Calculated properties

crystal & case & theory & remark & difference in mean electrostatic potential at the atomic sites (layer 2 minus layer 1, counted from the bottom) [mV] & difference in mean electrostatic potential at the atomic sites (layer 3 minus layer 2, counted from the bottom) [mV] & difference in mean electrostatic potential at the atomic sites (layer 4 minus layer 3, counted from the bottom) [mV] \\
\hline
4-layer GaSe with AbbA CaaC AbbA BaaB stacking & sites lettered from the bottom, anions in capitals & rev-vdW-DF2 with spin-orbit coupling & not checked against measurements & 38.6 & -25.9 & -12.4 \\